Simulation summary

Q: What does r²SCAN+rVV10 give for CsSc₂NbS₄ (100) [P2/c, no. 13]?
A: The work function Φ is 2.29 eV.

Task: estimate the r2SCAN result for MgNiPt4Zn4 [P21/m].
Answer: B0 175 GPa

Q: What does r2SCAN give for LiSrGaN₂ [P2₁/c, no. 14]?
A: The D_calc is 4.88 g/cm^3, the decomposition energy ΔEd (compound minus competing phases) is 10 meV per atom and the energy of cohesion is 3.89 eV/atom.
As measured, LiSrGaN2 (monoclinic) has a density of 4.914 g/cm³ (173 K, calculated from X-ray cell).

Q: What does r2SCAN give for K₂SnO₃ (potassium metastannate) [Pnma, no. 62]?
A: The D_calc is 3.88 g/cm^3, the decomposition energy ΔEd (compound minus competing phases) is -22 meV per atom and the energy of cohesion is 4.03 eV/atom.
Experimentally, it has a density of 3.83 g/cm³ (X-ray density, X-ray diffraction).

Task: estimate the r2SCAN result for Co₁₈Ni₁₄IrCu₁₁ [R-3m, no. 166].
Answer: cell volume per atom 10.9 Å³/atom

Q: What does r2SCAN give for the (130) surface of BePtBr6 [Cm]?
A: The E_surf is 0.08 J m⁻².

Task: estimate the HSE06 result for Cs4Ge9 [I4mm].
Answer: cell volume per atom 37.6 Å³/atom

Task: estimate the r2SCAN result for NaCl-type radium oxide.
Answer: B0 68 GPa